{"compound": "Sc2Co2Zn", "space_group": "Immm", "system": "(100) surface, 11.8 Å film", "method": "r²SCAN", "work function φ [eV]": 3.81}
{"compound": "CeO", "space_group": "Fm-3m", "system": "(001) surface, 12.3 Å film", "method": "HSE06", "work function φ [eV]": 2.09}
{"compound": "TaTi2SiC4", "space_group": "P3m1", "system": "(11-20) surface, 8.2 Å film", "method": "HSE06", "work function φ [eV]": 3.49}
{"compound": "Ba2CoN2", "system": "(001) film, about 13 Å thick (on the ordered crystal's own axes)", "method": "PBEsol+SOC", "work function φ [eV]": 1.47}
{"compound": "(112̄0) BaPtGa₂ surface", "space_group": "R3̄m, No. 166", "system": "6.4 Å thick film", "method": "PBEsol", "work function φ [eV]": 3.39}
{"compound": "(001) V surface", "space_group": "Im3̄m, No. 229", "system": "7.4 Å thick film", "method": "LDA", "work function φ [eV]": 4.01, "measured": "V (Im-3m): work function 4.4 eV"}
{"compound": "(001) WPt₂ surface", "space_group": "Cmcm, No. 63", "system": "11.3 Å thick film", "method": "r²SCAN+SOC", "work function φ [eV]": 5.40}
{"compound": "(101̄0) Y₃RhIn₂Al₃ surface", "space_group": "P6̄2m, No. 189", "system": "12.3 Å thick film", "method": "r²SCAN+SOC", "work function φ [eV]": 3.51}
{"compound": "Ba3Ca", "space_group": "P-6m2", "system": "(11-20) surface, 6.3 Å film", "method": "HSE06", "remark": "doubtful: a label or description may not fit the structure that was computed", "work function φ [eV]": 2.40}
{"compound": "(010) TaRh₆Pt₅ surface", "space_group": "Cmmm, No. 65", "system": "17.4 Å thick film", "method": "mBEEF", "work function φ [eV]": 5.27}
{"compound": "HfPd₃", "system": "film, in (0001) orientation,, ≈12-Å-thick layer", "method": "r²SCAN", "work function φ [eV]": 4.92}
{"compound": "(100) CaRh₂GeP surface", "space_group": "I4mm, No. 107", "system": "8.0 Å thick film", "method": "MS0", "work function φ [eV]": 3.99}
{"compound": "TaAu5", "space_group": "C2/m", "system": "(100) surface, 11.9 Å film", "method": "HISS", "work function φ [eV]": 4.44}
{"compound": "(010) CaAs₂ surface", "space_group": "P2₁/m, No. 11", "system": "7.5 Å thick film", "method": "HLE17", "work function φ [eV]": 4.79}
{"compound": "(110) CoNi₃ surface", "space_group": "P4/mmm, No. 123", "system": "6.9 Å thick film", "method": "optPBE-vdW", "work function φ [eV]": 5.04}
{"compound": "(010) NbCuSn surface", "space_group": "Pnma, No. 62", "system": "5.8 Å thick film", "method": "HSE06", "work function φ [eV]": 4.65}